1. RuMo2Al in Fm-3m: MACE-MPA-0 (machine-learned potential) (remark: doubtful: the cell is unstable against strain in DFT) C11 86.88 GPa, C12 228.2 GPa, C44 58.03 GPa
2. Cd3Se2Te in P3m1, uniaxial [0001] strain of +0.75%: PET-MAD-S 1.6 (machine-learned potential) volume per atom 31.0 A^3/atom